First-principles data

compound	symmetry	functional	L* value	a*	b*	colour coordinate C* (CIELAB)
Zn2In2Ga3	C2/m	r²SCAN	95	0.00	0.00	0.00
La3Bi2Se	Immm, no. 71	r2SCAN+rVV10	65	1	-2	3